Calculated properties

[harmonic transition-state theory on r2SCAN+rVV10//rev-vdW-DF2] H2(ads) → 2 H(ads) on Ir(111) with 5.8 preadsorbed I atoms per nm², in-plane cell area 1.03 nm² (remark: the same calculation in rev-vdW-DF2 missed its lab check on clean surfaces' barriers; an adsorbed state may be short-lived; only a state on top of the layer, and a chemisorbed one may have been missed; no saddle, as the path falls straight to the products): log10 of the forward rate constant in s⁻¹ (200 °C) = 13.0, log10 of the forward rate constant in s⁻¹ (300 °C) = 12.8, log10 of the forward rate constant in s⁻¹ (400 °C) = 12.4
[harmonic transition-state theory on optB88-vdW//rev-vdW-DF2] elementary step HCOOH* → HCOO* + H* on I-covered Mo(321) with 5.4 preadsorbed I atoms per nm², in-plane cell area 1.11 nm² (remark: the same calculation in rev-vdW-DF2 missed its lab check on clean surfaces' barriers; the layer rearranges into a higher form than its reference, and a lower one may exist): log10 of the forward rate constant in s⁻¹ (200 °C) = 11.7, log10 of the forward rate constant in s⁻¹ (300 °C) = 12.1, log10 of the forward rate constant in s⁻¹ (400 °C) = 12.3, log10 of the backward rate constant in s⁻¹ (300 °C, per site at unit coverages) = 0.5
[harmonic transition-state theory on RPBE//rev-vdW-DF2] the reaction RhF6* → RhF5* + F* on Rh(111) precovered with 9.9 O per nm², 1.01 nm² cell (remark: the layer rearranges into a higher form than its reference, and a lower one may exist; the barrier may be too high, as the path starts above the reactants' lowest state; the search may have missed a lower arrangement of the layer; no saddle was found on the path; may be too fast, as any rise to the separated fragments isn't counted): log10 of the forward rate constant in s⁻¹ (200 °C) = -3.2, log10 of the forward rate constant in s⁻¹ (300 °C) = -0.2, log10 of the forward rate constant in s⁻¹ (400 °C) = 2.0
[harmonic transition-state theory on RPBE//rev-vdW-DF2] formation of Ir(CO)3* and Cl* from IrCl(CO)3* on the Al/Ir-terminated IrAl(110) slab at an initial coverage of 15.6 Ir* per nm², in-plane cell area 1.02 nm² (remark: it may split as it lands; may be too fast, as any rise to the separated fragments isn't counted): log10 of the forward rate constant in s⁻¹ (200 °C) = 11.6, log10 of the forward rate constant in s⁻¹ (300 °C) = 11.8, log10 of the forward rate constant in s⁻¹ (400 °C) = 12.0
[harmonic transition-state theory on rev-vdW-DF2] reaction Al(C2H5)(acac)* → Al(C2H5)* + acac* on Al/Cu-terminated θ-CuAl2(101), acac: acetylacetonate (remark: this method missed its lab check on barriers): log10 of the forward rate constant in s⁻¹ (200 °C) = 0.7, log10 of the forward rate constant in s⁻¹ (300 °C) = 3.2, log10 of the forward rate constant in s⁻¹ (400 °C) = 5.0, log10 of the backward rate constant in s⁻¹ (300 °C, per site at unit coverages) = 7.4
[harmonic transition-state theory on r2SCAN+rVV10//rev-vdW-DF2] RuCl(CO)* dissociation to Ru(CO)* + Cl* on the RuAl(110) surface exposing both Al and Ru (remark: the same calculation in rev-vdW-DF2 missed its lab check on barriers; the slab's lower magnetic state isn't used): log10 of the forward rate constant in s⁻¹ (200 °C) = 6.5, log10 of the forward rate constant in s⁻¹ (300 °C) = 7.7, log10 of the forward rate constant in s⁻¹ (400 °C) = 8.5, log10 of the backward rate constant in s⁻¹ (300 °C, per site at unit coverages) = 11.7
[harmonic transition-state theory on RPBE//rev-vdW-DF2] reaction Ni(iPr-dad)2* → Ni(iPr-dad)* + iPr-dad* on Ni/Si-terminated NiSi(111) precovered with 2.6 H per nm², 1.54 nm² cell, iPr-dad: 1,4-diisopropyl-1,4-diazabutadiene (remark: the layer rearranges into a higher form than its reference, and a lower one may exist; DFT didn't follow the whole path; the saddle is mainly another motion than the bond's breaking; may be too fast, as any rise to the separated fragments isn't counted; the reactant is unbound in this method, so this means little): log10 of the forward rate constant in s⁻¹ (200 °C) = -6.5, log10 of the forward rate constant in s⁻¹ (300 °C) = -3.3, log10 of the forward rate constant in s⁻¹ (400 °C) = -1.0
[harmonic transition-state theory on rev-vdW-DF2] reaction NH* + O* → OH* + N* on Si-terminated CoSi2(111) precovered with 9.9 N per nm², in-plane cell area 1.12 nm² (remark: this method missed its lab check on clean surfaces' barriers; the surface itself rearranges; the layer rearranges into a higher form than its reference, and a lower one may exist; an adsorbed state may be short-lived; the program warned about an electronic state; may include a further rebuilding of the surface; a lower minimum lies just before the saddle): log10 of the forward rate constant in s⁻¹ (200 °C, per site at unit coverages) = 13.0, log10 of the forward rate constant in s⁻¹ (300 °C, per site at unit coverages) = 13.1, log10 of the forward rate constant in s⁻¹ (400 °C, per site at unit coverages) = 13.1
[harmonic transition-state theory on r2SCAN+rVV10//rev-vdW-DF2] AlH2(CH3)* dissociating to AlH2* + CH3* on Al/Cu-terminated η2 CuAl(001) in the b < c < a axis convention (remark: the same calculation in rev-vdW-DF2 missed its lab check on barriers): log10 of the forward rate constant in s⁻¹ (200 °C) = 3.8, log10 of the forward rate constant in s⁻¹ (300 °C) = 5.2, log10 of the forward rate constant in s⁻¹ (400 °C) = 6.2, log10 of the backward rate constant in s⁻¹ (300 °C, per site at unit coverages) = 7.2, log10 of the reaction probability per collision from the gas (300 °C) = 0.0
[harmonic transition-state theory on rev-vdW-DF2] splitting of surface-bound Ta(CH3)3Cl2 into adsorbed Ta(CH2)(CH3)2Cl2 and one hydrogen adatom on the silicon-terminated (10-12) face of TaSi2 precovered with 17.7 tantalum atoms per square nanometer, in-plane cell area 1.53 nm² (remark: this method missed its lab check on clean surfaces' barriers; the surface itself rearranges; it may split as it lands; the layer has a lower arrangement that the search missed; may be too fast, as any rise to the separated fragments isn't counted): log10 of the forward rate constant in s⁻¹ (200 °C) = 9.2, log10 of the forward rate constant in s⁻¹ (300 °C) = 10.1, log10 of the forward rate constant in s⁻¹ (400 °C) = 10.8
[harmonic transition-state theory on r2SCAN+rVV10//rev-vdW-DF2] HCOOH* → HCO* + OH* on the Ru(0001) surface with 1.3 (Cp) nm⁻² preadsorbed, in-plane cell area 1.59 nm² (remark: the same calculation in rev-vdW-DF2 missed its lab check on clean surfaces' barriers): log10 of the forward rate constant in s⁻¹ (200 °C) = 10.5, log10 of the forward rate constant in s⁻¹ (300 °C) = 10.8, log10 of the forward rate constant in s⁻¹ (400 °C) = 11.0
[harmonic transition-state theory on optB88-vdW//rev-vdW-DF2] C2H2* dissociation to 2 CH* on the Al termination of Ni2Al3(10-11) (remark: the same calculation in rev-vdW-DF2 missed its lab check on barriers): log10 of the forward rate constant in s⁻¹ (200 °C) = -6.8, log10 of the forward rate constant in s⁻¹ (300 °C) = -3.3, log10 of the forward rate constant in s⁻¹ (400 °C) = -0.8, log10 of the backward rate constant in s⁻¹ (300 °C, per site at unit coverages) = -16.3, log10 of the reaction probability per collision from the gas (300 °C) = 0.0